First-principles data

When wurtzite-type AlN with gallium substituted on 16.7% of the cation sites (zero stress, one Al40Ga8N48 special quasirandom structure (SQS)) is calculated with r2SCAN+rVV10 (remark: this method missed its lab check), the electromechanical coupling factor kt² is 5.2 %.
We ran ωB97X-D3(BJ) on gaseous As(O)H (name: hydridooxoarsenic) and found that its arsenic–oxygen distance is 1.618 Å, its arsenic–hydrogen distance is 1.561 Å and its H–As–O valence angle is 101 deg.
We ran r2SCAN ΔSCF on HSE06 geometries on a Ga atom (bonded to 5 O at 1.89 to 2.03 Å; 2.1 Å from the defect's centre; 2.5 Å into the amorphous InGa3Zn2O8 from the interface) at an O vacancy (charge 0; 2.5 Å into the amorphous InGa3Zn2O8 from the interface) in a stack of HfO2 on InGa3Zn2O8 (both amorphous) (remark: atoms' shifts narrowly missed their lab check; one small model of the interface) and found that its Ga 2p BE shift (reference: mean peak position inside the amorphous InGa3Zn2O8, defect absent) is -0.40 eV.
When dissociation of adsorbed O2 into 2 adsorbed O atoms on Rh(111) at an O precoverage of 9.9 nm⁻² (surface cell area 1.01 nm²) is calculated with optB88-vdW//rev-vdW-DF2 (remark: the same calculation in rev-vdW-DF2 missed its lab check on clean surfaces' barriers; the layer rearranges into a higher form than its reference, and a lower one may exist; the search may have missed a lower arrangement of the layer; any barrier to entering the layer is left out), the transition-state energy relative to the gas-phase reactant is 0.16 eV.
We ran rev-vdW-DF2 on the AbA BaB AbA BaB AbA stacking polytype of 5-layer MoS2 (stacking sequence read from the bottom up, capital letters denote anions) (remark: not checked against measurements) and found that its computed band gap is 0.9 eV.
When the gas-phase dissociative ionization e⁻ + Ge(OH)(Me-amd) → Ge(Me-amd) + OH⁺ + 2 e⁻ (Me-amd: N,N'-dimethylacetamidinato) is calculated with r2SCAN-D4//ωB97X-D3(BJ) (remark: not checked against measurements), the minimum energy thermochemically required for the reaction at 0 K is 16.99 eV.
We ran optB88-vdW//rev-vdW-DF2 on layer of H adatoms on the Si-terminated (111) surface of NiSi2 (surface cell area 1.15 nm²) (remark: not checked against measurements; the surface itself rearranges) and found that its average formation energy per adsorbed species at 15.6 per square nanometre, relative to H2 in the gas phase is -0.05 eV, its average formation energy per adsorbed species at 18.2 per square nanometre, relative to H2 in the gas phase is -0.01 eV and its average formation energy per adsorbed species at 23.4 per square nanometre, relative to H2 in the gas phase is 0.08 eV.
We ran scalar-relativistic ωB97M-V on a free pair of neutral fluorine and zirconium atoms (energies in the center-of-mass system, collision at zero impact parameter, lowest state found) (remark: not checked against measurements) and found that its minimum interatomic separation R_min in a collision at 1000 eV is 0.4495 Å and its minimum interatomic separation R_min in a collision at 3000 eV is 0.2938 Å.
When the formation of the NiF⁺/F⁻ ion pair in electron collisions with free NiF2 molecules is calculated with ωB97M-V//ωB97X-D3(BJ) (remark: not checked against measurements), the minimum energy thermochemically required for the reaction at 0 K is 10.91 eV.
When an O atom (bonded to 4 In; to 3 In without the defect; 2.76 Å from the defect) at interstitial H (charge -1; as H on metal; nearest metals In at 1.8 Å, Zn at 2.3 Å, In at 2.8 Å, Zn at 3.0 Å and Zn at 3.1 Å) in amorphous In-Ga-Zn oxide (In:Ga:Zn = 4:2:3) is calculated with DFT-r2SCAN (remark: not checked against measurements; a learned potential made the glass; usually not the lowest form at this charge; without the cell's charged background, about 0.2 eV higher per unit of positive charge; with the core hole its sign may differ), the initial-state O 1s core-level binding energy shift relative to the O average in the defect-free film is 0.19 eV and the initial-state O 1s core-level shift (CLS) from the same atom's binding energy in the pristine structure is 0.37 eV.
When one Cd atom on free-standing monolayer 1H-TaS2 with one Ta vacancy is calculated with rev-vdW-DF2 (remark: the same calculation in r2SCAN+rVV10 missed its lab check), the E_bind at the most favourable binding site, free-atom reference, positive when bound is 2.45 eV, the energy of the Cd atom at its global minimum site, bulk Cd as reference is -1.61 eV and the energy at the most stable site relative to an adatom on the pristine sheet is -1.93 eV.
When P on O's site in monoclinic HfO2 (space group P21/c) (on the O site with 4 Hf neighbours at a mean 2.20 Å, net spin 1 μB at charge +4 and 0 μB at charge +3) is calculated with DFT-HSE06 (remark: it has rearranged away from the named sites; one charge is never the lowest (negative U)), the (+3/+4) level relative to the valence band maximum is 1.71 eV and the (+3/+4) level's depth below the conduction band minimum is 4.01 eV.
We ran optB88-vdW on rev-vdW-DF2 geometries on an ordered monolayer of the phosphonic acid C6H7O3P (R-PO(OH)2 → RPO3H* + H*, R = phenyl, H* on a surface anion) on bare α-Al2O3(0001) (remark: not checked against measurements; a small difference, which magnifies errors; at one density or more, protons moved, so the layer isn't quite the equation's product; at one density or more, includes a rearrangement of the surface) and found that its differential reaction energy per molecule from 2.56 to 3.41 molecules/nm² (negative = favorable) is -2.3 eV and its differential reaction energy per molecule from 3.41 to 5.11 molecules/nm² (negative = favorable) is -3.6 eV.
We ran ωB97M-V//ωB97X-D3(BJ) on gas-phase elimination of an atomic bromine anion from TeOBr⁻ to leave TeO (remark: not checked against measurements; a ground state's spin is unsure) and found that its ΔE_diss(0 K) is 1.02 eV.
We ran r2SCAN-D4//ωB97X-D3(BJ) on the gas-phase ion-pair formation e⁻ + Te(SiMe3)F → TeF⁻ + SiMe3⁺ + e⁻ (remark: not checked against measurements) and found that its minimum energy thermochemically required for the reaction at 0 K is 6.94 eV.
When the gas-phase reaction V(OtBu)4 + NH3 → V(NH2)(OtBu)3 + tBuOH is calculated with transition-state theory on PBE0-D3(BJ) (remark: not checked against measurements; the barrier from the reactants' complex may be much higher), the base-10 logarithm of the per-molecule reaction rate in s⁻¹ at 200 °C and p(co-reactant) = 100 Pa is -6.7, the base-10 logarithm of the per-molecule reaction rate in s⁻¹ at 300 °C and p(co-reactant) = 100 Pa is -5.1 and the base-10 logarithm of the per-molecule reaction rate in s⁻¹ at 400 °C and p(co-reactant) = 100 Pa is -4.0.
When the FeF⁺ + F + 2e⁻ channel in electron ionization of gaseous FeF2 is calculated with ωB97M-V//ωB97X-D3(BJ) (remark: not checked against measurements), the minimum energy thermochemically required for the reaction at 0 K is 13.88 eV.
We ran a mean-field microkinetic model on optB88-vdW//rev-vdW-DF2 (worse than guessing on published processes) on thermal ALD of Ru on Ru(0001) from Ru(PhEt)(chd), then O2, then CH3OH (doses: 10 Pa for 2 s then 100 Pa for 10 s then 100 Pa for 10 s, with 5 s purges, PhEt: ethylbenzene, chd: 1,3-cyclohexadiene) (remark: this model missed its lab check; the model has no sink for the precursor's carbon, so any that stays limits growth) and found that its minimum ALD-window substrate temperature (50–400 °C scanned) is 175 °C.
We ran one-shot HSE06 on r2SCAN+rVV10 orbitals and geometries on a free-standing (111) slab of monoclinic (P21/c) Hf0.5Zr0.5O2 with 3 cation layers (ordered in alternate Hf and Zr planes, lattice relaxed in the film plane, areas from the initial cut, zero adsorbate coverage) (remark: this method missed its lab check; the k-mesh can miss a band edge) and found that its mean bulk-based ionization potential (IP) of the top and bottom surfaces is 8.02 eV.
We ran harmonic transition-state theory on optB88-vdW//rev-vdW-DF2 on the elementary step CH2C(C)O* + O* → CHC(C)O* + OH* on Mo(111) (remark: the same calculation in rev-vdW-DF2 missed its lab check on barriers; the barrier may be too low, as DFT didn't follow the whole path) and found that its log₁₀(k_1/s⁻¹), forward step, per site with θ = 1 for each adsorbed reactant, T = 200 °C is -0.3, its log₁₀(k_1/s⁻¹), forward step, per site with θ = 1 for each adsorbed reactant, T = 300 °C is 2.0, its log₁₀(k_1/s⁻¹), forward step, per site with θ = 1 for each adsorbed reactant, T = 400 °C is 3.6 and its log10 of the site-normalized backward rate constant in s⁻¹ at unit coverages, 300 °C is 6.5.
When vacancies created by randomly removing N atoms in W2N (space group #141) (c = 6.2/100 per lattice site, or 19% relative to N sites only) is calculated with DFT-PBEsol, the ρ is 18.0 g/cm3 and the ΔV/V_0 vs. the defect-free crystal with equal site count (uncertainty ≥ 0.5 percentage points) is -2.0 %.
We ran r2SCAN with HSE06 band edges on the point defect Mg_{Zr} in polar orthorhombic ZrO2 and found that its zero-phonon line for electron capture in charge state 0 is 4.06 eV, its lattice relaxation energy for electron capture by the 0 charge state is 3.60 eV, its mean phonon energy of the q → q − 1 electron-capture transition with q = 0 is 54 meV, its lower-bound estimate of the Huang–Rhys parameter S for electron trapping in charge state 0 is 66.1 and its classical barrier for nonradiative electron capture in the 0 charge state is 0.01 eV.
When an O vacancy with added 2 H (charge +4; 0.3 Å into the amorphous In3GaZn2O8 from the interface; nearest its centre are O at 2.0 Å, In at 2.2 Å and O at 2.3 Å) in a stack of Al2O3 on In3GaZn2O8 (both amorphous) is calculated with PBEsol on HSE06 geometries (remark: atoms' shifts narrowly missed their lab check; one small model of the interface; includes a wider rearrangement of the stack; the passivant doesn't stay bonded at the defect; a lower structure may be missing), the defect-induced initial-state Al 2p core-level shift for one atom 5.4 Å from the defect center is 0.44 eV.
When an In atom (bonded to 6 O; 3.01 Å from the defect) at interstitial H (charge +1; as a hydroxyl; nearest metals In at 2.7 Å, In at 2.8 Å, In at 2.8 Å, In at 3.0 Å and In at 3.0 Å) in amorphous ternary oxide containing indium and gallium in a mole ratio of 3 to 1 is calculated with HSE06 on r2SCAN geometries (remark: such values missed their lab check, which had only other elements; a learned potential made the glass; includes a lasting rearrangement of the glass), the ¹¹⁵In nuclear quadrupole coupling constant (C_Q) is -180 MHz.